r2SCAN predicts that Zn<sub>3</sub>Rh<sub>2</sub> (space group P4/m, no. 83) has a reflectance at 450 nm of 50 %, a reflectance at 550 nm of 55 %, a reflectance at 633 nm of 58 % and a reflectance at 650 nm of 58 %.